DFT results

r²SCAN predicts that Co3ZrSi2 (space group P6/mmm, #191) has a reflectance dip wavelength of 700 nm and a R at the reflectance dip of 48 %. r²SCAN+rVV10 gives GaMgBa3 (space group Cmcm, #63) a reflectance dip wavelength of 610 nm and a R at the reflectance dip of 52 %. r²SCAN predicts that IrCaGe3 (space group I4mm, #107) has a reflectance dip wavelength of 490 nm and a R at the reflectance dip of 47 %. r²SCAN predicts that Sc4GeAs3 (space group Pm-3m) has a reflectance dip wavelength of 600 nm and a R at the reflectance dip of 36 %.